gas-phase dissociation Ru(CO)(tBu-dad)⁻ → Ru(tBu-dad)⁻ + CO, tBu-dad: 1,4-di-tert-butyl-1,4-diazabutadiene by ωB97M-V//ωB97X-D3(BJ) (remark: not checked against measurements; far from the other functionals) -> dissociation energy at 0 K 2.46 eV
F adatom on free-standing monolayer SnSe (puckered) by HSE06 (remark: not checked against measurements) -> binding energy of the free neutral atom to the sheet (positive if bound) 3.04 eV
α-cristobalite SiO2(101) with 4.9 single silanols per nm², reaction O-H* + GeCl4 + MeNH2 → O-GeCl3* + MeNH2·HCl (first ligand exchange), 1.63 nm² cell by r2SCAN+rVV10 -> final-state Ge–O bond length (new bond) 1.74 angstrom
clean, distorted cubic TaN(100) surface, surface Ta atom (bonded to 5 N, and to Cl of the adsorbate; 0.5 Å below the adsorbate-free surface's top heavy atom; one of 4 alike) beside reacted GeCl4 (split into Cl2Ge (on Ta) and 2 × Cl (on Ta)), adsorbate coverage of 0.65 per nm² by r2SCAN on r2SCAN+rVV10 geometries (remark: the thin slab distorts; the surface is metastable, as it has a lower form; other products may be lower) -> ground-state Bader charge of Ta 2.02 e, Bader charge on Ta in the core-hole state, including the charge of the hole 1.51 e, peak-to-peak variation of the initial-state tantalum 4f7/2 shift among like atoms 0.16 eV